Simulation summary

| Crystal | Symmetry | Theory | Remark | Absorption threshold for vertical transitions at α = 1 μm⁻¹ [eV] | Calculated offset of the absorption onset above the band gap [eV] | Absorption threshold for vertical transitions at α = 10 μm⁻¹ [eV] | Coefficient of direct absorption for 589 nm light [per μm] | Ideal solar cell efficiency for a 0.5 μm thick absorber with direct absorption only [%] |
|---|---|---|---|---|---|---|---|---|
| (NH4)2S5 | P21/c | r2SCAN+rVV10 shifted to the HSE06 gap | - | 3.29 | 0.13 | 3.45 | 0.00 | 2.3 |
| Rb2BaCaCl6 | P21/c | r2SCAN+rVV10 shifted to the HSE06 gap | - | 6.85 | 0.07 | 7.41 | 0.00 | 0.0 |
| NaBaB9O15 | R3c | r2SCAN shifted to the HSE06 gap | - | 7.96 | 0.65 | 8.72 | 0.00 | 0.0 |
| BaTm6Ge7O24 | P21/m | r2SCAN shifted to the HSE06 gap | 4f levels left out | 5.74 | 0.13 | 6.73 | 0.00 | 0.0 |
| CaAgAlF6 | P-31c | r2SCAN shifted to the HSE06 gap | - | 6.29 | 1.10 | 8.72 | 0.00 | 0.0 |
| Na5AgF6 | C2/m | r2SCAN shifted to the HSE06 gap | - | 5.89 | 1.12 | 7.73 | 0.00 | 0.0 |
| MnInBrCl2 | P21/m | r2SCAN+U+rVV10 shifted to the HSE06 gap | - | 4.06 | 0.32 | 4.20 | 0.00 | 0.1 |
| Al3CrO6 | R3 | r2SCAN+U shifted to the HSE06 gap | - | 5.70 | 0.08 | 6.91 | 0.00 | 0.0 |
| ZnNiF6 | R-3 | r2SCAN+U shifted to the HSE06 gap | - | 3.72 | 0.03 | 3.83 | 0.00 | 0.5 |
| Li4CaB10O16(OH)4 | Pnc2 | r2SCAN shifted to the HSE06 gap | - | 7.41 | 0.56 | 8.83 | 0.00 | 0.0 |
| K2HgCdF6 | P21/c | r2SCAN shifted to the HSE06 gap | - | 5.63 | 1.73 | 5.90 | 0.00 | 0.0 |
| C5H14N2O7Se2V | P21 | r2SCAN+rVV10 shifted to the HSE06 gap | - | 4.31 | 0.28 | 6.44 | 0.00 | 0.0 |
| Fr2Cu2HfSe4 | C222 | r2SCAN+rVV10 shifted to the HSE06 gap | - | 3.06 | 0.32 | 3.78 | 0.00 | 3.5 |
| orthorhombic perovskite RbNbO3 | - | r2SCAN shifted to the HSE06 gap | - | 4.68 | 0.92 | 4.85 | 0.00 | 0.0 |
| C12H8F2N2O2 | P-1 | r2SCAN+rVV10 shifted to the HSE06 gap | - | 3.02 | 0.02 | 3.43 | 0.00 | 4.2 |
| RbCo2SbBr8 | R-3 | r2SCAN+U+rVV10 shifted to the HSE06 gap | - | 3.30 | 0.04 | 3.47 | 0.00 | 2.2 |
| LiCaAlH6 | P-31c | r2SCAN shifted to the HSE06 gap | - | 4.67 | 0.76 | 5.09 | 0.00 | 0.0 |
| ZrNbO4F | P2221 | r2SCAN shifted to the HSE06 gap | - | 5.00 | 0.30 | 5.46 | 0.00 | 0.0 |
| Rb2NpO2Cl4 | C2/m | r2SCAN+rVV10 shifted to the HSE06 gap | - | 4.45 | 1.14 | 4.54 | 0.00 | 0.0 |
| plumboselite (Pb3O2(SeO3)) | - | r2SCAN+rVV10 shifted to the HSE06 gap | - | 3.63 | 0.05 | 4.16 | 0.00 | 0.8 |
| MoO2F2 | Cmcm | r2SCAN+rVV10 shifted to the HSE06 gap | - | 5.56 | 1.20 | 5.62 | 0.00 | 0.0 |
| Ba2SiS4 | P21/c | r2SCAN+rVV10 shifted to the HSE06 gap | - | 4.17 | 0.14 | 4.61 | 0.00 | 0.0 |
| SnB4S7 | Pmn21 | r2SCAN shifted to the HSE06 gap | - | 3.43 | 0.41 | 3.62 | 0.00 | 1.6 |
| C11H14N2OS | P-1 | r2SCAN+rVV10 shifted to the HSE06 gap | - | 4.30 | 0.12 | 4.50 | 0.00 | 0.0 |
| Tl3CoCl5 | I4/mcm | r2SCAN+U+rVV10 shifted to the HSE06 gap | - | 3.67 | 0.11 | 5.01 | 0.00 | 0.6 |
| LuFeH5 | Cmcm | r2SCAN shifted to the HSE06 gap | - | 3.23 | 0.00 | 3.24 | 0.00 | 2.7 |
| TeO2 | Fdd2 | r2SCAN shifted to the HSE06 gap | - | 5.18 | 0.78 | 5.22 | 0.00 | 0.0 |
| Ca2PN3 | Cmce | r2SCAN shifted to the HSE06 gap | - | 4.13 | 0.23 | 4.66 | 0.00 | 0.0 |
| RbSrGaF6 | P312 | r2SCAN shifted to the HSE06 gap | - | 8.46 | 0.36 | 9.02 | 0.00 | 0.0 |
| SrY4Si3O13 | P63 | r2SCAN shifted to the HSE06 gap | - | 6.99 | 0.49 | 7.37 | 0.00 | 0.0 |
| Ca3Co2H12 | P-3m1 | r2SCAN shifted to the HSE06 gap | - | 4.62 | 0.36 | 5.78 | 0.00 | 0.0 |
| Cs6HCl2F3 | C2/m | r2SCAN+rVV10 shifted to the HSE06 gap | - | 4.76 | 0.30 | 5.08 | 0.00 | 0.0 |